First-principles data

Formula	System	Method	Remark	Result
reaction CO2* → CO* + O* on Al/Co-terminated CoAl(110) precovered with 6.6 CO per nm²	lateral cell area: 0.91 nm²	optB88-vdW//rev-vdW-DF2	the same calculation in rev-vdW-DF2 missed its lab check on clean surfaces' barriers; the layer rearranges into a higher form than its reference, and a lower one may exist	activation energy (Ea) relative to the adsorbed reactant state 0.29 eV; ETS − E(separately adsorbed products) 1.72 eV; difference in gas-referenced transition-state energy between the covered and clean surfaces (covered − clean) 0.30 eV
CH3OH* decomposition to CH2OH* and H* on the (111) face of iridium carrying 3.1 acetylacetonate groups per square nanometer	1.61 nm² cell, acac: acetylacetonate	RPBE//rev-vdW-DF2	the layer has a lower arrangement that the search missed; the search may have missed a lower arrangement of the layer	activation energy (Ea) relative to the adsorbed reactant state 2.10 eV; TS energy vs. gas-phase reactant 2.18 eV
the reaction Sc(Me-amd)(Cp)* → Sc(Me-amd)* + (Cp)* on Sc/Si-terminated ScSi(010) (axes c < a < b)	Me-amd: N,N'-dimethylacetamidinate	RPBE//rev-vdW-DF2	-	activation energy (Ea) relative to the adsorbed reactant state 1.59 eV
reaction Hf(NH3)(Cp)* → Hf(NH2)(Cp)* + H* on Hf/N-terminated HfN(100)	-	r2SCAN+rVV10//rev-vdW-DF2	the same calculation in rev-vdW-DF2 missed its lab check; the barrier may be too low, as DFT didn't follow the whole path	activation energy (Ea) relative to the adsorbed reactant state 0.21 eV
splitting of SiCl2CH2CHCH2* into CH2CHCH2* and SiCl2* on the (010) face of NiSi terminated by nickel and silicon (b the shortest axis, c the longest)	-	rev-vdW-DF2	this method missed its lab check; the saddle has no imaginary mode on a rigid slab	activation energy (Ea) relative to the adsorbed reactant state 1.08 eV
the reaction SiH3Cl* → SiH2Cl* + H* on Si-terminated Mo3Si(110) precovered with 5.9 I per nm²	1.35 nm² cell	optB88-vdW//rev-vdW-DF2	the same calculation in rev-vdW-DF2 missed its lab check on clean surfaces' barriers; the layer rearranges into a higher form than its reference, and a lower one may exist; getting through the layer probably has a higher barrier	activation energy (Ea) relative to the adsorbed reactant state 0.93 eV; ETS − E(separately adsorbed products) 0.17 eV; TS energy vs. gas-phase reactant 0.63 eV
bond scission in Hf(CH3)2* yielding Hf(CH2)(CH3)* + H* on Si-terminated HfSi(210) (axes chosen so that b < c < a)	-	r2SCAN+rVV10//rev-vdW-DF2	the same calculation in rev-vdW-DF2 missed its lab check	activation energy (Ea) relative to the adsorbed reactant state 1.08 eV
bond scission of adsorbed CH3CH(CH3)OH that gives CH3CH(CH3)O* and H* on cobalt (0001)	-	RPBE//rev-vdW-DF2	-	activation energy (Ea) relative to the adsorbed reactant state 0.96 eV; TS energy vs. gas-phase reactant 1.04 eV